[rev-vdW-DF2 on r2SCAN+rVV10 geometries] one Cr atom on free-standing monolayer 1H-WS2 with O in place of one S of the upper face (remark: not checked against measurements; the path crosses beside the opening; assumes that the spin changes freely): penetration barrier from above, relative to the landing site = 2.73 eV, ΔE‡ for upward passage through the sheet, relative to the landing site on the lower face = 2.65 eV